ZnPt2AuO6 (zinc platinum gold oxide) in Cmmm, no. 65, (110) face, 2 O termination above ZnPt and, on the other side, O termination above PtAu; r²SCAN; mean surface energy: 1.06 J/m²; mean tensile surface stress averaged over directions: 7.4 N/m
α-Fe2O3 in R-3c, (01-12) surface, ending in O over Fe; r2SCAN+U; filled surface states above valence top: 0.18 eV; tensile surface stress averaged over directions: 0.4 N/m